Computed values

GaN/amorphous Al0.9Ga0.1O1.5 interface; r²SCAN (remark: a learned potential made the glass); density of the dielectric 3.172 g/cm³; optical dielectric constant of the insulator 2.747
BiSb7Te12 (C2/m, No. 12), Sb self-interstitial (Sb(i)); HSE06; (3+/1+) CTL above the VBM 0.35 eV; (3+/1+) CTL below the CBM 0.14 eV